Simulation summary

InGaZnO₄ (amorphous, quench rate = 270 K/ps), In atom (bonded to 5 O and 1 H; to 6 O without the defect; 2.06 Å from the defect) at an O vacancy holding one H (charge -1; as H on metal; the missing O was bonded to 2 In and 2 Zn; nearest metals Zn at 1.8 Å, In at 2.1 Å, Zn at 2.1 Å, In at 2.4 Å and Ga at 3.3 Å)
functional: r²SCAN
remark: such values missed their lab check, which had only other elements; a learned potential made the glass; it may ionize in a larger cell; metals trap two of the electrons, and in HSE06 such forms are almost never as stable as charge +1
quadrupole coupling C_Q of ¹¹⁵In: 270 MHz
field-gradient asymmetry η: 0.10